DFT results

Calculations on the (10-10) face of delta2-MoN (10.0-Å-thick slab) with LDA yield a mean distance to the nearest neighbour of 2.102 Å, a distance between the film's outermost nuclei of 8.761 Å and a shortest distance between two atoms of 2.082 Å.

With PET-OMat-S (machine-learned potential), we obtain for PtPdGe₂ [Pmc2₁] a volume of 16.7 Å³/atom.

With PBE, we obtain for a (100) thin film of MnP (~8 Å thick, outermost P replaced by B) a net magnetic moment of 0.90 μB/atom.

With PBE, we obtain for RhCoAl₂ [P4/mmm] a lowest optical phonon at the zone centre (negative if imaginary) of 164.7 cm⁻¹.

Calculations on a neutral carbon-site vacancy (VC) (site 2 of 3) in Si₂GeC [P1] (36-atom supercell, referenced to the pure elements) with MACE-MPA-0 (machine-learned potential) yield a formation energy of 0.54 eV.

Calculations on HfGeSn₄N₈ [Pm] with PBE (remark: doubtful: it includes the strain energy of another functional's geometry) yield an energy of mixing from GeSn2N4 and HfSn2N4 in the P21/m structure of 24.58 meV/atom.

Calculations on ScAlN₂ [Pmm2] with SevenNet-l3i5 (machine-learned potential) yield a volume of 10.1 Å³/atom.

With PBEsol, we obtain for AlIn₃P₄ [P-43m] a bulk modulus of 72 GPa.

With PBEsol, we obtain for platinum at the gold position (PtAu) in η-AuSn₄ [Ccce] (Pt doping level: 16.7%) a lattice constant a of 6.495 Å, a lattice constant b of 11.88 Å, a lattice constant c of 6.395 Å, a mean distance from the doped site to its 8 nearest neighbours of 2.797 Å and a change in volume per atom of -0.700 %.

Calculations on the (0 0 1) face of Li₄NH [I4₁/a] (7.4-Å-thick slab) with PBE0@PBE yield a calculated band gap of 2.54 eV.

Calculations on a sheet of W3MoS6Se2 [Cm] (2 layers) with optB88-vdW (remark: doubtful) yield a mean electron effective mass of 0.52 m_e.

Calculations on RuCuAl₂ [P4/mmm] with PBE yield a lowest optical phonon at the zone centre (negative if imaginary) of 135.6 cm⁻¹.

Calculations on InGaSe₂ [P2/m] with PBE yield a mean distance from Se to its 6 nearest neighbours of 2.884 Å.

Calculations on HfZrSn₂Se₈ [C2/m] with PET-OMAD-S (machine-learned potential) yield a volume of 25.7 Å³/atom.

With r2SCAN, we obtain for the (0 0 1) face of AlN [Fm-3m] (8.1-Å-thick slab) an ionization energy of 4.96 eV. In experiments on AlN (P63mc), the ionisation energy is 9.5 eV (air-exposed epitaxial film, unchanged after sputter and anneal, synchrotron ARUPS).

Calculations on the (1 0 0) face of BaFe₂P₂O₈ [P-1] (8.1-Å-thick slab) with PBE yield a largest spin moment on one atom of 3.568 μB.